We ran HSE06 on La on Zr's site next to Ta on Hf's site in HfZrO4 (Pc) (polar orthorhombic phase, Hf and Zr in alternate (001) planes, charge -1, spin 1/2, about C1 symmetry) and found that its net spin on all the Hf atoms is 0.01 electrons, its net spin on all the La atoms is 0.00 electrons, its net spin on all the O atoms is 0.23 electrons, its net spin on all the Ta atoms is 0.69 electrons and its net spin on all the Zr atoms is 0.07 electrons.
When Os on Hf's site in monoclinic HfO2 (P21/c) (charge +3, spin 1/2, about C1 symmetry) is calculated with HSE06, the net spin on all the Hf atoms is 0.01 electrons, the net spin on all the O atoms is 0.32 electrons and the net spin on all the Os atoms is 0.67 electrons.
We ran PBEsol on HSE06 geometries on a nearest-neighbor Y_Hf–La_Hf pair in hafnon (hafnium silicate) (net charge 0, spin quantum number 1, approx. C1 local symmetry) (remark: the defect's images may have set the spin's place) and found that its net spin on all the Hf atoms is -0.02 electrons, its net spin on all the La atoms is 0.03 electrons, its net spin on all the O atoms is 2.01 electrons, its net spin on all the Si atoms is -0.02 electrons and its net spin on all the Y atoms is 0.00 electrons.